Calculated properties

r2SCAN+rVV10 run on undercoordinated O with one Si neighbor near the interface of amorphous SiO₂ on monolayer MoS₂, z = 0.7 Å into amorphous SiO₂, with z = 0 at interface 2 (remark: one site in one model; shallow levels aren't counted; includes a wider rearrangement of the stack; the defect moves or rebonds away from this site) finished: stable charge with the Fermi level at the VBM of monolayer MoS2 = 1 e, stable charge with the Fermi level at the CBM of monolayer MoS2 = -1 e